First-principles data

ωB97M-V//r2SCAN+rVV10 gives the etch step *OH + *OH → *O + H2O(g) (H2O forming from OH and a neighbouring OH; once the site has reacted with 2 HF) on bare monoclinic ZrO2(-111) (1.33 nm² cell) (remark: not checked against measurements; the initial surface may have a lower form) an activation energy of 1.70 eV and an energy barrier of the back reaction from the adsorbed products of 0.59 eV. DFT (r2SCAN) gives GaN:Bi (P63mc, [Bi] = 1.2×10²¹ cm⁻³, 2.78% of N sites) (neutral dopants in a periodic supercell, undoped r2SCAN lattice parameters, without SOC) (remark: not checked against measurements) a calculated band centre of the second-lowest impurity band in the band gap above the VBM of 1.35 eV, a calculated second-lowest in-gap impurity band bottom above the VBM of 1.21 eV, a calculated top of the second-lowest impurity band in the gap above the valence band edge of 1.55 eV, an occupation of the second in-gap impurity band counted up from the lowest of 100 %, a fraction on the bismuth atom of the second-lowest impurity band in the gap of 33 % and a share on Bi's neighbours of the second-lowest impurity band in the gap of 19 %. optB88-vdW//rev-vdW-DF2 predicts that the reaction SiH3CH3* → CH3* + SiH3* on Si-terminated CoSi2(111) precovered with 3.4 (EtCp) per nm² (cell cross-section 1.49 nm^2) (remark: the same calculation in rev-vdW-DF2 missed its lab check on clean surfaces' barriers; the layer has a lower arrangement that the search missed; only an estimate, as no saddle converged) has an E<sub>a</sub> from the adsorbed reactant of 3.29 eV and a transition-state energy relative to the gas-phase reactant of 2.86 eV. G0W0@ωB97X-D3(BJ)//ωB97X-D3(BJ) predicts that gaseous Co(MeCp)(C4H6) (name: (butadiene)(methylcyclopentadienyl)cobalt) (remark: not checked against measurements) has an ionisation energy of occupied level 1, counted from the highest, degenerate levels grouped of 7.2 eV, an ionisation energy of occupied level 2, counted from the highest, degenerate levels grouped of 7.5 eV, an ionisation energy of occupied level 3, counted from the highest, degenerate levels grouped of 8.2 eV, an ionisation energy of occupied level 4, counted from the highest, degenerate levels grouped of 8.2 eV, an ionisation energy of occupied level 5, counted from the highest, degenerate levels grouped of 8.6 eV and an ionisation energy of occupied level 6, counted from the highest, degenerate levels grouped of 9.1 eV. DFT-PBEsol gives F migration by the vacancy mechanism in cubic Sc2O3 (space group Ia-3) (path: the lowest for long-range travel, on O's site, paired with a vacancy of O, charge +1) (remark: not checked against measurements) a diffusion energy barrier of 2.02 eV. rev-vdW-DF2 gives Mo(CO)6 adsorbed on Mo(321) already carrying 10.8 O adatoms per square nanometre (supercell area of 1.67 nm²) (remark: an adsorbed state may be short-lived) a largest Mo-C bond length inside the adsorbate of 2.07 Å and a largest C-O bond length inside the adsorbate of 1.16 Å. ωB97M-V/C-PCM//B3LYP-D4 predicts that Si–P bond cleavage of the SiF<sub>3</sub>–PH<sub>2</sub> cluster (P-doped Si model) by HF<sub>2</sub>⁻ in water (3 additional explicit water molecules, 1 M etchant, associative mechanism) (remark: this method missed its lab check; the change with temperature is unreliable; rough, as its top isn't a saddle) has a per-bond log10 TST rate (rate in s⁻¹) for 1 M etchant at T = 80 °C of 5.8. ωB97X-D3(BJ) gives the gas-phase silylation Ir(hfac)(CO)2 + Si2H6 → Ir(SiH3)(CO)2 + SiH3OC(CF3)(CHC(CF3)(O)) (hfac: hexafluoroacetylacetonate) a d(Ir–Si) of the new bond in the first product of 2.30 Å, a Mayer bond order of the new Ir-Si bond in the first product of 1.12, a Hirshfeld partial charge on the Ir atom of the first product of -0.03 e, a distance between the newly bonded Si and O atoms in the second product of 1.69 Å, a Mayer bond order (MBO) of the newly formed Si–O bond in the second product of 0.99 and a q(Si) (Hirshfeld, second product) of 0.40 e.